HSE06-D3(BJ)//r²SCAN+rVV10 with a CCSD(T) cluster correction run on α-cristobalite SiO2(101) with 4.9 single silanols per nm², reaction O-AlMe2* + H2O2 → O-AlMe(OOH)* + CH4 (co-reactant's ligand exchange; following O-H* + AlMe3 → O-AlMe2* + CH4; the grafted Al is bonded to one O and one OH of the surface), 1.63 nm² cell (remark: r2SCAN+rVV10 missed its lab check on barriers) finished: activation energy from the adsorbed state = 1.06 eV, relative energy of the TS (separated reactants = 0) = 0.28 eV, reverse activation energy relative to the adsorbed products = 1.36 eV
HSE06-D3(BJ)//r²SCAN+rVV10 run on otherwise clean germanium (001)-(2×1) surface, reaction Si2H5* → SiH2* + SiH3* (decomposition of an adsorbed fragment; the group's SiH3 moves to a surface Ge atom that is three or more bonds from its site, and its Si atom bonds to a surface Ge atom that is two bonds from its site) at the two atoms of one dimer (Ge-Si2H5 and Ge-H), in-plane supercell area 2.56 nm² (remark: r2SCAN+rVV10 missed its lab check on barriers; a higher saddle may lie on the way; a lower path may exist; a state with two lone dangling bonds may have a lower, spin-polarized form; other bonds change too; the reference surface relaxed to a lower form) finished: activation energy E_a = 2.36 eV, reverse barrier = 2.03 eV
rev-vdW-DF2//r²SCAN+rVV10 run on β-Si3N4(0001) (NH2: 6.0 nm⁻², NH: 6.0 nm⁻²), etch step (*N)2(*NH)SiF + HCl(g) + NH3(g) → (*N)2SiClF···*NH2 + NH3(g) (HCl adding across the Si-N back bond (to *NH), with NH3 as the proton's relay), A_cell = 1.50 nm² (remark: r2SCAN+rVV10 missed its lab check on barriers; a higher saddle may lie on the way; a proton is already shared or passed in the adsorbed state; the saddle covers only a later part of the step) finished: activation energy from the adsorbed state = 2.77 eV
r²SCAN+rVV10 run on OH/H-terminated Si0.5Ge0.5(100), OH on the dimer Si and H on the dimer Ge, alternating sides along the row, reaction O-H* + ZnEt2 → O-ZnEt* + C2H6 (first ligand exchange), in-plane supercell area 1.22 nm² (remark: this method missed its lab check on barriers; one random arrangement of the alloy) finished: activation energy from the adsorbed state = 0.81 eV, saddle-point energy relative to the separated reactants = -0.03 eV, reverse activation energy from the adsorbed products = 1.69 eV, max(E_j − E_i) over all states i and later states j of the reaction path, including the desorbed state = 0.81 eV
RPBE//r²SCAN+rVV10 run on clean Si(111)-2×2 with adatoms, reaction GeH3SiH3(g) → GeH3* + SiH3* (dissociative adsorption; GeH3 goes to the Si adatom and SiH3 to the Si rest atom) at an adatom and the nearest rest atom (bare Si and bare Si), 1.54 nm² cell (remark: r2SCAN+rVV10 missed its lab check on barriers) finished: activation energy from the adsorbed state = 0.48 eV, saddle-point energy relative to the separated reactants = 0.66 eV, reverse barrier = 2.16 eV, overall energy barrier (largest rise from any state to a later one) = 0.66 eV
r²SCAN+rVV10 run on 4H-SiC(0001) with a monolayer of H (one on each outermost Si atom), etch step (*C)3Si• + PF5(g) → (*C)3SiF + PF4(g) (the dangling bond taking F from PF5), A_cell = 0.98 nm² (remark: this method missed its lab check on barriers; on the hexagonally stacked one of this polytype's two terraces; semilocal DFT tends to lower or remove radicals' barriers) finished: activation energy from the adsorbed state = 0.71 eV, relative TS energy (separated reactants = 0) = 0.49 eV, reverse activation energy relative to the adsorbed products = 1.80 eV, max(E_later − E_earlier) over all pairs of states on the reaction pathway, desorption included = 0.71 eV
rev-vdW-DF2//r²SCAN+rVV10 run on AlN(10-10), with one NH2 on each top Al and one H on each top N, reaction N-AlMeCl* + H → N-AlCl* + CH4 (ligand's removal by a hydrogen atom; following N-H* + AlMe2Cl → N-AlMeCl* + CH4; the grafted Al is bonded to one N and one NH2 of the surface), 0.93 nm² cell (remark: not checked against measurements) finished: activation energy from the adsorbed state = 0.64 eV, relative energy of the TS (separated reactants = 0) = 0.51 eV, reverse activation energy relative to the adsorbed products = 2.07 eV, overall barrier E_b (biggest climb from any state to a downstream state, up to and including desorption) = 0.64 eV
RPBE//r²SCAN+rVV10 run on adsorbate-free GaAs(110), reaction Zn(CH3)2(g) → ZnCH3* + CH3* (dissociative adsorption; ZnCH3 goes to the As atom and CH3 to the Ga atom) at two top atoms that face each other across a trough (bare Ga and bare As), in-plane supercell area 1.35 nm² (remark: r2SCAN+rVV10 missed its lab check on barriers) finished: activation energy from the adsorbed state = 0.09 eV, saddle-point energy relative to the separated reactants = 0.33 eV, reverse barrier = 0.30 eV, overall energy barrier (largest rise from any state to a later one) = 0.33 eV